DFT results

Formula  Symmetry  Theory  Result
ordered CaTe0.8S0.2  Immm, no. 71  r²SCAN+rVV10 shifted to the HSE06 gap  RI at 589 nm (along a) 2.56; n (E ∥ b, λ = 589 nm) 2.55; c-axis refractive index at 589 nm 2.56
ScZrCo2Al  Imm2, no. 44  r²SCAN  NN Co–Co separation 2.23 Å; NN Co–Al separation 2.53 Å; NN Zr–Co separation 2.62 Å; NN Sc–Co separation 2.63 Å
La3YNi2  C2/m, no. 12  r²SCAN  N(E_F) 0.89 per eV per atom
AsSe6IF6  P2/c, no. 13  r²SCAN+rVV10  computed minimum direct energy gap 1.78 eV; computed electronic band gap E_g with SOC included 1.71 eV